Calculated properties

Within r²SCAN, interstitial Cu at the Σ5 (001) twist grain boundary in diamond-cubic Si (most stable interstitial site, charge +1, one solute atom per 1.48 nm²) (remark: not checked against measurements; no finite-size charge correction) is found to have a solute trapping energy relative to an interstitial site in bulk Si, negative if trapped of -0.62 eV.